Calculated properties

When Si on Zr's site next to Si on Zr's site in monoclinic ZrO2 (P21/c) (charge -1, spin 1/2, about C1 symmetry, nucleus: Zr with 7 O at 2.07 to 2.26 Å, 3.37 Å from the atom with the most spin) is calculated with HSE06 (remark: hardly checked against measurements for such a metal; this charge is never the stable one; much of the isotropic part may be the PAW potential's error; the isotropic part is numerically unsure by about 3 MHz; the orbital term is left out, and may be large; the isotropic part lacks core polarization), the ⁹¹Zr isotropic hyperfine coupling constant is 19.4 MHz.
We ran PBEsol on HSE06 geometries on the scandium–yttrium complex (Sc_Hf–Y_Zr) in HfZrO4 (HZO) (Pc, no. 7) (polar orthorhombic phase, Hf and Zr in alternate (001) planes, charge -1, spin 1/2, about C1 symmetry, nucleus: Zr with 7 O at 1.99 to 2.27 Å, 3.13 Å from the atom with the most spin) (remark: this charge is never the stable one; the isotropic part is numerically unsure by about 3 MHz; the isotropic part lacks core polarization) and found that its ⁹¹Zr isotropic hyperfine coupling constant is 1.95 MHz.